Computed values

| Crystal | System | Theory | Result |
|---|---|---|---|
| monoclinic ZrO2 | C substitutional on O, q = -2, 4-coordinate O site, point group C1 | PBEsol at r2SCAN's lattice | average distance between the defect C atom and 4 neighboring Zr atoms 2.138 Å |
| gaseous CBr3⁺ | singlet, cation of: tribromomethyl radical | ωB97X-D3(BJ) | ω_1 (harmonic, 6 modes in ascending order) 182 1/cm; ω_2 (harmonic, 6 modes in ascending order) 183 1/cm; ω_3 (harmonic, 6 modes in ascending order) 337 1/cm; ω_4 (harmonic, 6 modes in ascending order) 443 1/cm; ω_5 (harmonic, 6 modes in ascending order) 937 1/cm; ω_6 (harmonic, 6 modes in ascending order) 937 1/cm |